| Crystal | Space group | Theory | α at 589 nm (direct transitions only) [per μm] | Photovoltaic efficiency limit of a 0.5 μm film from direct optical transitions [%] |
|---|---|---|---|---|
| cubic PbTiO3 | Pm-3m | r2SCAN shifted to the HSE06 gap | 0.00 | 2.0 |
| FeSi-type OsSi | - | r2SCAN shifted to the HSE06 gap + SOC | 22 | 24.4 |
| Fr2InGaI6 | Fm-3m | r2SCAN+rVV10 shifted to the HSE06 gap | 9.8 | 5.8 |
| Rb2CuRhCl6 | Fm-3m, #225 | r2SCAN shifted to the HSE06 gap | 0.00 | 9.2 |
| Zn8Se7S | F-43m, #216 | r2SCAN shifted to the HSE06 gap | 0.00 | 12.1 |
| Y2Co2O7 | R-3, #148 | r2SCAN+U shifted to the HSE06 gap | 3.0 | 22.1 |
| NiInCr4Se8 | F-43m | r2SCAN shifted to the HSE06 gap | 21 | 29.7 |
| pyrochlore Tb2Ru2O7 | - | r2SCAN shifted to the HSE06 gap | 10 | 21.4 |
| argyrodite Cu7PSe6 | P213, #198 | r2SCAN shifted to the HSE06 gap | 8.4 | 20.1 |
| luzonite-type InGa3P4 | P-43m | r2SCAN shifted to the HSE06 gap | 0.96 | 18.8 |
| Sr3SbI3 | Pm-3m, #221 | r2SCAN+rVV10 shifted to the HSE06 gap | 5.2 | 24.0 |
| double perovskite Ba2TmRuO6 | - | r2SCAN shifted to the HSE06 gap | 0.00 | 6.0 |
| Cs2RbIrO6 | Fm-3m, #225 | r2SCAN shifted to the HSE06 gap | 14 | 23.0 |
| SrCu3O4 | Pm-3n, #223 | r2SCAN shifted to the HSE06 gap | 0.00 | 7.9 |
| Ba2ScPuO6 | Fm-3m, #225 | r2SCAN shifted to the HSE06 gap | 0.00 | 6.0 |
| Pt2As2O7 | Fd-3m, #227 | r2SCAN shifted to the HSE06 gap | 0.00 | 15.3 |